First-principles data

Mo2Se3Te [#156], P3m1-ordered, unlike-pair fraction 24% / optB88-vdW (remark: doubtful: it includes the strain energy of another functional's geometry) / energy measured from that of the P3m1 ordering with an unlike-pair fraction of 6%: -0.025 meV/atom